Simulation summary

Within HSE03, a neutral zinc vacancy (site 1 of 4) in Ag1 Ga4 Zn7 (P$\bar{3}$m1, #164) (48 atoms per supercell) is found to have a density of states N(E) averaged over approximately E$_{F}$ ± 0.4 eV of 0.292 states/eV per atom. Within LDA, the (100) surface of Sr2Sc2Bi2S (I4/mmm) (12.2 Å film) is found to have a density of states N(E) averaged over approximately E$_{F}$ ± 0.2 eV of 0.942 states/eV per atom. LaPd4Ga (Cmmm) was studied in HSE06, where its bulk modulus equals 126 GPa. The (110) surface of TiMnAl2 (P4/mmm) (5.9 Å film) was studied in r²SCAN, where its avg. NN distance r$_{NN}$ equals 2.717 Å, its film thickness (nucleus to nucleus) equals 4.051 Å and its minimum atomic pair distance r$_{min}$ equals 2.675 Å.